Formula & Space group & Method & ΔH$_f$ [eV per atom] \\
\hline
trigonal TiZr$_2$Zn$_3$N$_6$ & P31m, no. 157 & r2SCANh & -1.11 \\
orthorhombic BiIrBa$_3$ & Cmcm, no. 63 & r2SCAN+rVV10 & -0.62 \\
K3O & P63/mcm & r2SCAN+rVV10 & -0.86 \\
LaNb2B6 & Cmmm & DFT-r2SCAN & -0.51 \\
hexagonal Mg$_2$Li$_2$S$_3$ & P6$_3$/mmc, no. 194 & HSE06+D3 & -1.62 \\
ScMgB4 & Pmmm & DFT-r2SCAN & -0.55 \\
CdP2 & I4122 & r2SCANh & -0.20 \\
monoclinic Ta$_4$SnO$_{11}$ & P2/c, no. 13 & DFT-HSE06 & -2.73 \\